Calculated properties

MACE-MPA-0 (machine-learned potential) predicts that HfNTi2 in Cmmm, no. 65 (remark: without LO-TO splitting) has a highest-frequency Γ mode without LO–TO splitting of 462 cm⁻¹.

HSE predicts that Ni6CuAgSnPb11 in Pm has an atomic volume of 21.8 Å³ per atom.

rMS-RPBEl gives BrFe11O16 in Pmm2, no. 25 a density of states N(E) averaged over approximately EF ± 0.4 eV of 0.491 states/eV per atom, a spin polarisation near the Fermi level of -53.21 % and a maximum spin magnetic moment on a single atom of 4.110 μB.

AM05 predicts that the V_{S}^× defect in Ca3STe2 in P63/mmc, no. 194 (36-atom supercell, referenced to the pure elements) (remark: doubtful: it includes the strain energy of another functional's geometry) has a ΔEf of 4.53 eV.

LDA gives the Hg_{Cu} defect in stannite CZTS (on 1 of 8 sublattice sites) a computed E_LUMO − E_HOMO of 0.000 eV.

GGA-PBEsol gives the Ga2NiRh3(110) surface in P4/mmm, no. 123 (6.3-Å-thick slab) an E_surf of 1.84 J m-2.

GFN1-xTB (tight binding) predicts that C2Ge3Si7 in Cm, no. 8 has a density of states N(E) averaged over approximately EF ± 0.4 eV of 0.083 states/eV per atom.

rMS-RPBEl predicts that GePt7 in Fm-3m, no. 225 has a density of states N(E) averaged over approximately EF ± 0.4 eV of 0.929 states/eV per atom.

GGA-PBEsol gives the In_{Rh}^× defect in InMgRh2 in P4/mmm, no. 123 (32 atoms per supercell) a density of states N(E) averaged over approximately EF ± 0.4 eV of 0.282 states/eV per atom.

SevenNet-l3i5+D3(BJ) (machine-learned potential) predicts that the (110) facet of samarium niobate (SmNbO4) in C2/c, no. 15 (9.7-Å-thick slab) has an E_surf of 1.28 J m-2.

GGA-PBEsol gives ScCu2Zn10 in P-1 a density of states N(E) averaged over approximately EF ± 0.4 eV of 0.351 states/eV per atom.

MACE-MPA-0 (machine-learned potential) predicts that the Ru5W(10-10) surface in P-62m, no. 189 (12.2-Å-thick slab) has an E_surf of 3.07 J m-2.

HSE predicts that Li substituting for Pd (site 2 of 3) in La2Pd4AuSb3 in C222 (1 in 12) has a density of states N(E) averaged over approximately EF ± 0.4 eV of 0.301 states/eV per atom.

r²SCAN predicts that the Se_{S} defect in Bi2O6S in C2/c, no. 15 (on 1 of 4 sublattice sites) has a lattice parameter a of 14.26 Å, a lattice constant b of 4.274 Å, a lattice constant c of 8.221 Å, an average nearest-neighbor distance at the 4-coordinate dopant site of 1.643 Å and a volume change per atom of 1.812 %.

HSE12s predicts that the H_{i}^× defect in O12SrW4 in Im-3m, no. 229 (34 atoms per supercell) (remark: doubtful: the cell's symmetry or starting geometry may have kept it from a lower structure) has a density of states N(E) averaged over approximately EF ± 0.4 eV of 0.195 states/eV per atom.

BEEF-vdW predicts that FeRhAl2 in P4/mmm has a net spin moment of 0.08 Bohr magnetons per atom.

GGA-PBEsol gives the Zn_{Pt} defect (next to 6 Pd and 6 Pt) in Pd3Pt2Y in C2/m, no. 12 (on 1 of 12 sublattice sites) a density of states N(E) averaged over approximately EF ± 0.4 eV of 0.789 states/eV per atom.

PET-OMAD-S (machine-learned potential) predicts that C3N5Nb5V3 in P3m1, no. 156 has a ΔHf of -0.94 eV/atom.

r²SCAN predicts that the C2NbTi(110) surface in P4/mmm, no. 123 (6.6-Å-thick slab) has a ⟨dNN⟩ of 2.148 Å, a film thickness (nucleus to nucleus) of 4.521 Å and a smallest interatomic separation of 2.083 Å.

HSE predicts that Sn substituting for Pb (site 4 of 4) in Pb8S7Se in Cmmm (6.25% Sn) has a lattice parameter a of 8.467 Å, a lattice constant b of 23.94 Å, a lattice constant c of 4.233 Å, an average nearest-neighbor distance at the 6-coordinate dopant site of 2.952 Å and a volume change per atom of -0.414 %.

HLE17 predicts that the Au2Bi2Ge(010) surface in P-1, no. 2 (12.0-Å-thick slab) has a density of states N(E) averaged over approximately EF ± 0.2 eV of 0.446 states/eV per atom.

r²SCAN gives the V_{F}^× defect (next to 1 In) in Ag2F8InNi in P2/m, no. 10 (24 atoms per supercell) a density of states N(E) averaged over approximately EF ± 0.4 eV of 0.247 states/eV per atom, a spin polarisation near the Fermi level of 21.62 %, a M_tot per cell of 3.006 μB and a maximum spin magnetic moment on a single atom of 1.670 μB.

r²SCAN gives the V_{O}^× defect (site 4 of 5) in Cd2In2O5 in R3m, no. 160 (36 atoms per supercell) a mean outward NN displacement Δr around the defect of -0.109 Å and a maximum change in position of a host atom of 0.369 Å.

GGA-PBEsol gives Co8Ni4PdPt3 in P3m1, no. 156 a K0 of 238 GPa.

HSE predicts that Ir11PdTa4 in Ama2, no. 40 (long dopant–dopant distance) (remark: doubtful: it includes the strain energy of another functional's geometry) has a pair interaction energy (negative = attractive) of 0.009 eV.

SOGGA predicts that Ni substituting for Co (site 5 of 6) in Co3Ag2 in P3m1 (16.7% Ni) has a density of states N(E) averaged over approximately EF ± 0.4 eV of 0.919 states/eV per atom, a spin polarisation near the Fermi level of -63.17 %, a M_tot per cell of 9.309 μB and a maximum spin magnetic moment on a single atom of 1.831 μB.

GGA-PBEsol predicts that the Al7Co2Fe2(100) surface in C2/m, no. 12 (8.9-Å-thick slab) has a work function φ of 4.23 eV.

mTASK gives Si substituting for C in Ta3CN2 in P-6m2 (12.5% Si) a density of states N(E) averaged over approximately EF ± 0.4 eV of 0.375 states/eV per atom.

BEEF-vdW gives the Cd_{Cu} defect in CoCuF6 in C2/m, no. 12 (on 1 of 4 sublattice sites) (remark: doubtful: the cells may be in different spin or electronic states, so their differences needn't come from the stated change) a M_tot per cell of 14.98 μB.

GGA-PBEsol gives Sb substituting for Zn (3-fold site) in CdZnSiO4 in Cm (1 in 4) a computed largest eigenvalue gap in the neighborhood of the Fermi level of 1.137 eV and a computed E_LUMO − E_HOMO of 0.000 eV.

optB88-vdW gives the CaCu3(11-20) surface in R-3m, no. 166 (6.2-Å-thick slab) a work function φ of 3.71 eV.

LDA predicts that a neutral S vacancy (site 1 of 8) in Hf2ZrNbS8 in Pm (24-atom cell, from the pure elements) (remark: doubtful: it includes the strain energy of another functional's geometry) has a ΔEf of 3.20 eV.